formula & space group & system & functional & remark & result \\
\hline
Al(dmap)Cl2 adsorbed on Al-terminated Ni2Al3(10-11) & - & dmap: 1-dimethylamino-2-propoxide & detailed balance with unit sticking on rev-vdW-DF2 & this method missed its lab check on binding energies & log10 k_des (s⁻¹) at 200 °C -3.5; log10 k_des (s⁻¹) at 300 °C 0.2; log10 k_des (s⁻¹) at 400 °C 2.8 \\
amorphous In-Zn oxide (In:Zn = 1:2) & - & Zn atom (bonded to 4 O and 1 H; to 4 O without the defect; 1.87 Å from the defect) at an O vacancy with one H 2.4 Å away (charge -1; as H on metal; the missing O was bonded to 2 In and 2 Zn; the metals nearest to the vacant site are In at 1.8 Å, Zn at 2.2 Å, In at 2.4 Å, Zn at 2.4 Å and Zn at 3.5 Å) & r2SCAN & such values missed their lab check; a learned potential made the glass; it may ionize in a larger cell; metals trap two of the electrons, and in HSE06 such forms are almost never as stable as charge +1 & C_Q (e²qQ/h) of ⁶⁷Zn -17.9 MHz; asymmetry parameter η of the electric field gradient tensor 0.44 \\
interface model of monoclinic HfO₂(001) on a-SiO₂ & - & Si atom (bonded to 3 O at 1.64 to 1.69 Å and 1 N at 1.67 Å; bonded to the added N; 0.6 Å into the amorphous SiO2 from the interface) at an O vacancy with added N (charge -1; 0.3 Å into the monoclinic HfO2 from the interface) in a stack & PBEsol ΔSCF on HSE06 geometries & atoms' shifts narrowly missed their lab check; one small model of the interface; the frozen core made Si's shifts 12% too large in test molecules & Si 2p binding energy shift relative to the average inside the defect-free amorphous SiO₂ -1.64 eV; Si 2p core-level shift in the initial-state approximation, relative to the average for atoms inside the amorphous SiO₂ in the absence of the defect -0.90 eV; core-hole screening part of the silicon 2p XPS peak shift from the mean position inside the defect-free amorphous SiO₂ layer -0.74 eV \\
a shorted capacitor of wurtzite Al0.86B0.14N (0001) between N-ended VN(111) electrodes & - & 8 cation planes thick, ordered alloy with zigzag chains of the rarer cation, rock-salt VN strained to fit the film, single domain & PBEsol on r2SCAN+rVV10 geometries & the same calculation in HSE06 missed its lab check; an electrode reconstructed; an interface reacted; sensitive to spin & EC − EF at the interface that the polarisation points away from 3.29 eV; EC − EF at the interface that the polarisation points towards 3.10 eV; hole Schottky barrier height with polarization pointing away from the interface 1.16 eV; hole barrier Φh at the interface with positive bound polarization charge 1.35 eV \\
C on O's site with added H near the interface of amorphous Al2O3 on β-Ga2O3(-201) & - & 3.4 Å into the β-Ga2O3 from interface 1 & TASK & one site in one model; a metastable level in HSE06; the same calculation in HSE06 missed its lab check & (+2/+1) charge-state transition level above the valence-band edge of β-Ga₂O₃ 1.31 eV; (+1/0) charge-state transition level above the valence-band edge of β-Ga₂O₃ 1.87 eV; (0/-1) charge-state transition level above the valence-band edge of β-Ga₂O₃ 1.97 eV \\
H in place of one Co atom 4.3 Å below the Co/Si-terminated CoSi(100) surface & - & H sits at the side of the vacancy, whose formation is included & rev-vdW-DF2 & - & H height above the topmost atoms of the clean surface -3.51 Å; displacement Δr of H from its nominal lattice site 1.36 Å; shortest H–Co distance 1.62 Å; QTAIM charge of H -0.18 e; largest shift in a host atom's position 0.10 Å \\
splitting of adsorbed CO into carbon and oxygen adatoms on the (211) surface of iridium precovered with 9.1 CO per square nanometer & - & 1.09 nm² cell & harmonic transition-state theory on rev-vdW-DF2 & this method missed its lab check on clean surfaces' barriers & base-10 logarithm of the forward reaction rate constant in s⁻¹ at 200 °C -15.5; base-10 logarithm of the forward reaction rate constant in s⁻¹ at 300 °C -10.6; base-10 logarithm of the forward reaction rate constant in s⁻¹ at 400 °C -7.1; log10 of the site-normalized backward rate constant in s⁻¹ at unit coverages, 300 °C 3.9; log10 of the reactive sticking probability at 300 °C, assuming no blocking by the layer -13.3 \\
diamond cubic Si & Fd-3m & Bi on Si's site next to a vacancy of Si, charge 0, spin 1/2, about Cs symmetry, nucleus: Si with 4 Si at 2.36 Å, 6.66 Å from the atom with the most spin & PBEsol on HSE06 geometries & the ground state is unsure; may be spin-contaminated & Voronoi atomic spin population ρ -0.011 electrons \\